Computed values

the Al(111)/wz-Al0.67Sc0.33N(0001)/Al(111) heterostructure under short-circuit conditions (8 cation planes thick, ordered alloy with zigzag chains of the rarer cation, fcc Al strained to fit the film, abrupt single-domain model, with 1/3 F added for each outermost cation at its top interface, polarized toward the top interface) was studied in LDA on r2SCAN+rVV10 geometries (remark: not checked against measurements; an electrode reconstructed; an electrode reconstructed in the reference capacitor; includes any change in the interface's reconstruction), where its energy change from the stoichiometric interface (relative to F2 at 0 K, uncorrected) equals -4.34 eV per F added. initially bare bixbyite In2O3(111), after adsorbing 13.5 H per nm² (1.78 nm² cell) was studied in r2SCAN+rVV10 (remark: a rebuilt layer, which a real surface needn't reach; electrons probably enter the slab's conduction band, so it's sensitive to the cell and method), where its shift of the vacuum level from the unmodified surface (against the potential deep in the slab) equals -0.64 eV. the aqueous cleavage of the Si-O bond of Si(OSiH3)2F-OSiH3 (a cluster model of SiO2) by OH⁻ with N(CH3)4⁺ (3 further explicit waters, etchant at 1 mol/L, its parts already together, associative path) was studied in PBE0-D3(BJ)/SMD//B3LYP-D4 (remark: this method missed its lab check; the change with temperature is unreliable), where its log10 of the Eyring rate per bond in s⁻¹ (80 °C, 1 mol/L of preassociated etchant) equals 4.8. the gas-phase reaction SiCl(CH3)3 + Si(NH2)3 → Si(CH3)3 + SiCl(NH2)3 (second reactant: a molecular model of a K centre, which is a threefold Si with an unpaired electron; surface modeled: silicon nitride) was studied in transition-state theory with Eckart tunneling on ωB97M-V//ωB97X-D3(BJ) (remark: not checked against measurements), where its log10 of the reaction probability per collision (100 °C, high-pressure limit) equals -14.0, its log10 of the reaction probability per collision (200 °C, high-pressure limit) equals -12.3, its log10 of the reaction probability per collision (300 °C, high-pressure limit) equals -11.2 and its log10 of the reaction probability per collision (400 °C, high-pressure limit) equals -10.4. Within r2SCAN+rVV10, zinc blende ZnO with Na on 4.17% of the cation sites and Sc on 4.17% of the cation sites (stress-free, one quasi-random Zn44Na2Sc2O48 cell) (remark: not checked against measurements) is found to have an energy relative to the wurtzite phase of 31.0 meV per formula unit. Within ωB97M-V//PBE0-D3(BJ), the gas-phase reaction TaCl(NH2)4 → TaCl(NH2)3 + NH2 (remark: not checked against measurements) is found to have a bond dissociation enthalpy at 298 K of 359.0 kJ/mol, a Gibbs energy of reaction at 298 K and 1 bar of 305 kJ/mol, a Gibbs energy of reaction at 500 K and 1 bar of 269 kJ/mol and a Gibbs energy of reaction at 700 K and 1 bar of 233 kJ/mol. Within r2SCAN with HSE06 band edges, Pb replacing Zr (Pb(Zr)) in HZO (P-1) (an ordered alloy) (remark: spin-orbit coupling matters here, and is left out; the host's gap may be too narrow; the carriers probably lie mostly on the host's atoms) is found to have a transition level above valence band (0/-2) of 3.06 eV and a transition level below conduction band (0/-2) of 2.32 eV. Within r2SCAN with HSE06 band edges, the Ti interstitial (Ti(i)) in wurtzite gallium nitride (remark: a lower state may be missing; an unsure finite-size correction; such peaks were too low in GaN) is found to have an emission peak if radiative (hole capture at charge +2) of 1.07 eV. Within HSE06 ΔSCF, the mean line of the regular Al atoms inside the amorphous Al2O3 in a stack of Al2O3 on Ga-terminated GaSb(001) (remark: one small model of the interface) is found to have a core-level Al 2p binding energy (from the valence band maximum of GaSb, calibrated to one measured line) of 75.34 eV. gaseous InMe2(OiPr) (name: isopropoxodimethylindium) was studied in ωB97M-V//ωB97X-D3(BJ), where its root-mean-square radius of the extra electron's orbital in the relaxed anion equals 2.3 Å. Within r2SCAN ΔSCF on r2SCAN+rVV10 geometries, an N atom (in C8H24N4Ta; bonded to 2 C and Ta; N-C 1.45 Å, N-Ta 2.05 Å) of the adsorbed product of the step Ta(NMe2)5 → Ta(NMe2)4* + NMe2* on bare amorphous InGaZnO4 substrate (coverage 0.86 per nm²) (remark: its lab check passed, but had no case like this; one small patch, and a learned potential made the glass; the product may have lower forms) is found to have a core-level N 1s binding energy (from the vacuum level of the adsorbate-free surface, calibrated to one measured line) of 403.60 eV. NCO⁻ formation via Zn atom loss upon electron attachment to gas-phase Zn(NCO) was studied in PBE0-D3(BJ)//ωB97X-D3(BJ) (remark: not checked against measurements), where its thermochemical threshold energy at 0 K equals -1.42 eV.